Calculated properties

YZr2Pd9 [P4/mmm, tetragonal] | DFT (r2SCAN) (remark: metallic, and in good metals electrons carry most of the heat) | bulk over shear modulus 2.06 | longitudinal sound speed 5.15 km/s | transverse sound speed 2.80 km/s | mean sound speed 3.12 km/s | Debye temperature 366 K | minimum lattice thermal conductivity 0.93 W/(m K)